r²SCAN gives Ba2PtHfO6 (space group Fm-3m, no. 225) a maximum phonon frequency of 792 cm-1, an average phonon frequency ⟨ω⟩ of 307 cm-1, a Debye temperature ΘD based on the mean phonon frequency ⟨ω⟩ of 589 K, a largest gap in the vibrational density of states (VDOS) of 147 cm-1, a zero-point energy of 57.1 meV per atom and a specific heat cv at 298 K of 0.272 J/(g K).